First-principles data

A defect pair of a C-for-Si substitution and a C-for-O substitution in alpha-quartz SiO₂ in P3₂21 (charge +1, spin 1/2, about C1 symmetry, nucleus: O with 2 Si at 1.60 to 1.62 Å, 2.79 Å from the atom with the most spin) was studied in DD-PBE0 on HSE06 geometries, where its Fermi contact hyperfine coupling a_iso of ¹⁷O equals -3.35 MHz, its ¹⁷O anisotropic HFCC A_aniso (A∥ = A_iso + 2A_aniso) equals -2.43 MHz, its C_Q(¹⁷O) equals -5.02 MHz and its Voronoi spin population of the atom equals 0.012 electrons. Ti in an interstitial position in monoclinic HfO₂ (charge +1, spin 1/2, about Ci symmetry, nucleus: O with 1 Ti at 2.02 Å and 3 Hf at 2.15 to 2.17 Å, 2.02 Å from the atom with the most spin, mean of 2 alike) was studied in DD-PBE0 on HSE06 geometries, where its Fermi contact hyperfine coupling a_iso of ¹⁷O equals 1.13 MHz, its ¹⁷O anisotropic HFCC A_aniso (A∥ = A_iso + 2A_aniso) equals -3.92 MHz, its C_Q(¹⁷O) equals 1.17 MHz and its Voronoi spin population of the atom equals 0.036 electrons.